| Formula | Space group | Functional | Result | expt. |
|---|---|---|---|---|
| Al₂Na₅ | R3̄m | r2SCAN | density 1.495 g/cm³; mean distance to the nearest neighbour 3.001 Å; lattice constant a 5.439 Å; lattice constant c 21.96 Å; mean distance from the Al site to its 14 nearest neighbours 3.468 Å | - |
| Hg₅SSe₄ | I4̄m2 | r2SCAN | density 7.779 g/cm³; mean distance to the nearest neighbour 2.647 Å; lattice constant a 4.349 Å; mean distance from the Hg site to its 4 nearest neighbours 2.656 Å | - |
| CdSiP2 | I-42d | r2SCAN | density 3.956 g/cm³; mean distance to the nearest neighbour 2.334 Å; lattice constant a 5.694 Å; lattice constant c 10.48 Å; mean distance from the Si site to its 4 nearest neighbours 2.256 Å | density 3.97 g/cm³ (chalcopyrite, pycnometric), a = 5.679, c = 10.431 Å (chalcopyrite, 298 K) |
| CGe₂Sn₅ | Pmm2 | PBEsol | density 5.947 g/cm³; mean distance to the nearest neighbour 2.412 Å; lattice constant a 4.074 Å; lattice constant b 8.492 Å; lattice constant c 6.060 Å; mean distance from the Sn site to its first shell of neighbours 2.658 Å | - |
| AgSnZr₂ | I4/mmm | r2SCAN | density 8.136 g/cm³; mean distance to the nearest neighbour 3.060 Å; lattice constant a 4.468 Å; lattice constant c 8.362 Å; mean distance from the Ag site to its 12 nearest neighbours 3.093 Å | - |
| BaCa₅O₂Si₂ | Imm2 | r2SCAN | density 3.118 g/cm³; mean distance to the nearest neighbour 2.553 Å; lattice constant a 6.777 Å; lattice constant b 9.865 Å; lattice constant c 6.785 Å; mean distance from Ca to its 2 nearest neighbours 2.406 Å | - |
| CuSnSr | P6₃/mmc | PBEsol | density 5.682 g/cm³; mean distance to the nearest neighbour 2.851 Å; lattice constant a 4.412 Å; lattice constant c 9.359 Å; mean distance from the Sn site to its 3 nearest neighbours 2.547 Å | - |
| CrNZr | P4/nmm | r2SCAN | density 7.166 g/cm³; mean distance to the nearest neighbour 2.114 Å; lattice constant a 3.144 Å; lattice constant c 7.374 Å; mean distance from the Cr site to its first shell of neighbours 2.056 Å | - |